DFT results

| Formula | Functional | Remark | Work of separation [J/m²] |
|---|---|---|---|
| La₁₀Si₈O₃(10-10) deposited on GeSe(100) | r²SCAN+rVV10 | this method failed a lab check: work of separation | 1.30 |